formula; symmetry; case; theory; remark; Fermi-contact hyperfine coupling a for silicon-29 [MHz]; ²⁹Si anisotropic hyperfine parameter b (with A∥ = a + 2b) [MHz]
4H-CSi; No. 186; complex of an interstitial oxygen atom and a boron atom occupying a carbon lattice site (O_i–B_C), 4H polytype, charge 0, spin 1/2, on the hexagonal site of C, about Cs symmetry, nucleus: Si with 4 C at 1.88 to 1.89 Å, 4.66 Å from the atom with the most spin; HSE; "this charge is never the stable one; the isotropic part lacks core polarization"; -34.6; -4.81